Computed values

formula & symmetry & method & result & measured \\
\hline
Ca$_{2}$OBr$_{2}$ & P2$_{1}$/c & r2SCAN meta-GGA & density 3.44 g/cm3; decomposition energy ΔE$_{d}$ (compound minus competing phases) 22 meV atom⁻¹; crystal binding energy relative to isolated atoms 4.59 eV/atom & - \\
K2Hg2Sb2Te5Se & Pmn21 & r2SCAN meta-GGA & density 5.30 g/cm3; decomposition energy ΔE$_{d}$ (compound minus competing phases) 20 meV atom⁻¹; crystal binding energy relative to isolated atoms 2.30 eV/atom & - \\
ordered Hf$_{0.5}$Ti$_{0.5}$Ge$_{2}$ & F222 & r2SCAN meta-GGA & density 8.53 g/cm3; decomposition energy ΔE$_{d}$ (compound minus competing phases) 92 meV atom⁻¹; crystal binding energy relative to isolated atoms 4.82 eV/atom; Fermi-level density of states 0.34 per eV per atom & - \\
In(TeO3)F & Pnma & r2SCAN+rVV10 & density 5.35 g/cm3; decomposition energy ΔE$_{d}$ (compound minus competing phases) 80 meV atom⁻¹; crystal binding energy relative to isolated atoms 4.12 eV/atom & - \\
Au₅Pd₄Sm & P4/m, No. 83 & r2SCAN meta-GGA & density 14.91 g/cm3; decomposition energy ΔE$_{d}$ (compound minus competing phases) 38 meV atom⁻¹; Fermi-level density of states 0.30 per eV per atom & - \\
ZrRuSi$_{2}$ & Cmcm & r2SCAN meta-GGA & density 6.76 g/cm3; decomposition energy ΔE$_{d}$ (compound minus competing phases) 136 meV atom⁻¹; crystal binding energy relative to isolated atoms 6.06 eV/atom; Fermi-level density of states 0.31 per eV per atom & - \\
In$_{2}$TiSe$_{5}$ & C2/m & r2SCAN meta-GGA & density 5.34 g/cm3; decomposition energy ΔE$_{d}$ (compound minus competing phases) 76 meV atom⁻¹; crystal binding energy relative to isolated atoms 3.61 eV/atom & - \\
V4O9 & C2/c & r2SCAN+U & density 4.42 g/cm3; decomposition energy ΔE$_{d}$ (compound minus competing phases) 35 meV atom⁻¹ & V4O9 (orthorhombic, Pnma): density = 3.77 g/cm³ (X-ray density) \\
CuMg$_{2}$AlS$_{4}$ & Pmn2$_{1}$ & r2SCAN meta-GGA & density 2.72 g/cm3; decomposition energy ΔE$_{d}$ (compound minus competing phases) 25 meV atom⁻¹; crystal binding energy relative to isolated atoms 4.13 eV/atom & - \\
ordered Sn$_{0.5}$Ge$_{0.5}$Te & Pmc2$_{1}$ & r2SCAN+rVV10 & density 6.13 g/cm3; decomposition energy ΔE$_{d}$ (compound minus competing phases) 44 meV atom⁻¹; crystal binding energy relative to isolated atoms 3.27 eV/atom & - \\
LiGa$_{3}$SnP$_{4}$ & P6$_{3}$mc & r2SCAN+rVV10 & density 3.98 g/cm3; decomposition energy ΔE$_{d}$ (compound minus competing phases) 35 meV atom⁻¹; crystal binding energy relative to isolated atoms 3.60 eV/atom & - \\
Co$_{3}$P & P4/nmm & r2SCAN meta-GGA & density 7.78 g/cm3; decomposition energy ΔE$_{d}$ (compound minus competing phases) 33 meV atom⁻¹; crystal binding energy relative to isolated atoms 4.70 eV/atom; Fermi-level density of states 0.55 per eV per atom & - \\
Ag$_{2}$AuGe$_{2}$Si$_{3}$P$_{6}$ & Cm & r2SCAN meta-GGA & density 5.19 g/cm3; decomposition energy ΔE$_{d}$ (compound minus competing phases) 7 meV atom⁻¹; crystal binding energy relative to isolated atoms 3.82 eV/atom & - \\
LuHfInN & P63mc & DFT (PBEsol) & density 11.44 g/cm3; Fermi-level density of states 0.22 per eV per atom & - \\
InS & C2/c & r2SCAN meta-GGA & density 4.35 g/cm3; crystal binding energy relative to isolated atoms 3.26 eV/atom & InS (Pnnm): density = 5.18 g/cm³ \\
K$_{4}$Cu$_{2}$O$_{3}$ & P$\bar{1}$ & r2SCAN+U & density 2.81 g/cm3; decomposition energy ΔE$_{d}$ (compound minus competing phases) 33 meV atom⁻¹ & - \\
cubic KTaO$_{3}$ & - & r2SCAN meta-GGA & density 7.01 g/cm3; decomposition energy ΔE$_{d}$ (compound minus competing phases) -86 meV atom⁻¹; crystal binding energy relative to isolated atoms 6.39 eV/atom & density = 7.013 g/cm³ (perovskite type, X-ray cell volume) \\
SiB$_{2}$O$_{5}$ & P3$_{1}$21 & r2SCAN meta-GGA & density 2.53 g/cm3; decomposition energy ΔE$_{d}$ (compound minus competing phases) 16 meV atom⁻¹; crystal binding energy relative to isolated atoms 6.61 eV/atom & - \\
beta-Ga2O3 & C2/m & r2SCAN meta-GGA & density 5.93 g/cm3; decomposition energy ΔE$_{d}$ (compound minus competing phases) -335 meV atom⁻¹; crystal binding energy relative to isolated atoms 4.93 eV/atom & density = 5.88 g/cm³ (beta), cohesive energy = 4.94 eV per atom (heats of formation) \\
BaCd2InSn & P4/nmm & r2SCAN meta-GGA & density 6.75 g/cm3; decomposition energy ΔE$_{d}$ (compound minus competing phases) 50 meV atom⁻¹; crystal binding energy relative to isolated atoms 2.40 eV/atom; Fermi-level density of states 0.39 per eV per atom & - \\
Ti$_{2}$CH$_{2}$ & P$\bar{3}$m1 & optB86b-vdW & density 4.41 g/cm3; decomposition energy ΔE$_{d}$ (compound minus competing phases) 46 meV atom⁻¹; Fermi-level density of states 0.22 per eV per atom & - \\
MgRhB & Fddd & r2SCAN meta-GGA & density 6.17 g/cm3; crystal binding energy relative to isolated atoms 4.81 eV/atom; Fermi-level density of states 0.087 per eV per atom & - \\
Be$_{2}$Al$_{2}$O$_{5}$ & C222$_{1}$ & r2SCAN meta-GGA & density 3.53 g/cm3; crystal binding energy relative to isolated atoms 6.25 eV/atom & - \\
Mn$_{3}$FeRh$_{6}$ & Cm & r2SCAN meta-GGA & density 10.09 g/cm3; decomposition energy ΔE$_{d}$ (compound minus competing phases) 81 meV atom⁻¹; crystal binding energy relative to isolated atoms 4.94 eV/atom; Fermi-level density of states 0.80 per eV per atom & - \\